formula	system	functional	remark	result
EtSH adsorbed on β-Si3N4(0001) with 6.0 NH2 and 6.0 NH per nm²	molecular adsorption, coverage 0.67 nm⁻²	ωB97M-V//r2SCAN+rVV10	not checked against measurements	adsorption energy (negative if bound) -0.45 eV
interstitial H near the interfaces of HfO2 on an interfacial SiO2 layer on Si(001)	6.5 Å into the Si from interface 1, the upper (001) face of Si against SiO2, bonded to 2 Si at charge +1, bonded to 1 Si at charge -1	TASK	one site in one model; shallow levels aren't counted; its depth differs with its charge	energetically favored charge state with E_F at the VBM of silicon 1 e; equilibrium defect charge for the Fermi level at E_C of Si -1 e